First-principles data

## 2H-S2Sn [P-3m1, no. 164], +0.8% biaxial strain in the (10-10) plane
DFT (LDA) results
energy relative to the unstrained cell: 0.587 meV/atom
mean in-plane stress, positive in tension: 0.672 GPa

## rhombohedral AsI6Li2Tl [R-3, no. 148], +1% uniaxial strain along [0001]
WC results
energy relative to the unstrained cell: 0.129 meV/atom
uniaxial stress, positive in tension: 0.130 GPa

## NbP2 [C2/m], -1% biaxial strain in the (001) plane
DFT-r2SCAN results
energy relative to the unstrained cell: 3.277 meV/atom
mean in-plane stress, positive in tension: -3.237 GPa

## tetragonal AcCuOTe [P4/nmm, no. 129], -1% biaxial strain in the (001) plane
DFT-PBEsol results
energy relative to the unstrained cell: 1.607 meV/atom
mean in-plane stress, positive in tension: -1.239 GPa

## ZnHgO2 [C2/c], -3% biaxial strain in the (001) plane
CHGNet 0.3.0 (machine-learned potential) results
energy relative to the unstrained cell: 8.044 meV/atom
mean in-plane stress, positive in tension: -2.956 GPa

## monoclinic ordered Ta0.25Nb0.75As0.5P0.5 [Cm, no. 8], -2.4% biaxial strain in the (001) plane
MACE-MPA-0 (machine-learned potential) results
energy relative to the unstrained cell: 21.58 meV/atom
mean in-plane stress, positive in tension: -8.924 GPa

## tetragonal ordered Si0.25Ge0.75O2 [P-4, no. 81], +2.4% biaxial strain in the (001) plane, other dimensions held
DFT-PBEsol results
energy relative to the unstrained cell: 2.965 meV/atom
mean in-plane stress, positive in tension: 1.228 GPa

## BN [F-43m], -1% uniaxial strain along [001]
DFT (LDA) results
energy relative to the unstrained cell: 1.359 meV/atom
uniaxial stress, positive in tension: -7.546 GPa

## rhombohedral As2GeTe4 [R-3m, no. 166], +2.4% biaxial strain in the (0001) plane, other dimensions held
DFT (LDA) results
energy relative to the unstrained cell: 11.98 meV/atom
mean in-plane stress, positive in tension: 2.841 GPa

## cubic AgSn2 [Fm-3m, no. 225], +1.6% biaxial strain in the (111) plane
vdW-DF results
remark: doubtful
energy relative to the unstrained cell: -0.637 meV/atom

## inverse perovskite InNTi3, +2% biaxial strain in the (001) plane, other dimensions held
DFT-HSE06 results
energy relative to the unstrained cell: 6.398 meV/atom
mean in-plane stress, positive in tension: 5.096 GPa

## tetragonal BeTe2Zn [P-4m2, no. 115], +1.6% uniaxial strain along [110]
DFT-PBEsol results
energy relative to the unstrained cell: 1.086 meV/atom
uniaxial stress, positive in tension: 0.919 GPa

## tetragonal Ag2MgSnTe4 [I-4, no. 82], -2.4% uniaxial strain along [100]
DFT-r2SCAN results
energy relative to the unstrained cell: 1.320 meV/atom
uniaxial stress, positive in tension: -0.508 GPa

## rhombohedral ClF6K [R-3, no. 148], +1.5% uniaxial strain along [11-20]
r2SCAN+D3(BJ) results
energy relative to the unstrained cell: 0.313 meV/atom
uniaxial stress, positive in tension: 0.479 GPa

## rhombohedral C2SiTi [R3m, no. 160], -1% biaxial strain in the (0001) plane
rev-vdW-DF2 results
energy relative to the unstrained cell: 3.059 meV/atom
mean in-plane stress, positive in tension: -4.143 GPa

## rhombohedral Bi4CdGa4Te [R3m, no. 160], +3% biaxial strain in the (11-20) plane, other dimensions held
HISS+SOC results
energy relative to the unstrained cell: 17.24 meV/atom
mean in-plane stress, positive in tension: 2.521 GPa